Computed values

a-SiO2/(Pa,Ta)Ox/a-HfO2 (Pa:Ta = 75:25 in the interlayer); DFT-r2SCAN (remark: a learned potential made the glass); added stack thickness Δt 3.32 Å; energy per cation with respect to the bulk crystalline oxide 0.231 eV